We ran mBEEF on a (110)-oriented surface of ordered HgS0.5Te0.5 in I-42d, tetragonal (6.6 Å thin film) and found that its E_vac − E_CBM is 4.56 eV.